First-principles data

Calculations on the reactant-side complex (gas-phase ligand exchange, NbI5 + Al(C2H5)3 → Nb(C2H5)I4 + Al(C2H5)2I) (singlet) with ωB97X-D3(BJ) yield a Al-I distance (bond that the reaction forms) of 2.83 Å and a Al-I Mayer bond order (bond that the reaction forms) of 0.37.